| compound | symmetry | case | functional | result |
|---|---|---|---|---|
| TaPdSi | P-62m | - | vdW-DF3-opt2 | electronic density of states near the Fermi level (within about 0.2 eV) 0.799 states/eV per atom |
| Ge<sub>2</sub>Sn<sub>5</sub>Si | Cmm2 | (001) in-plane biaxial strain of +1.5% | HSE06 | electronic density of states near the Fermi level (within about 0.2 eV) 0.042 states/eV per atom; strain energy 3.833 meV/atom; average in-plane normal stress (+ tensile, − compressive) 1.288 GPa |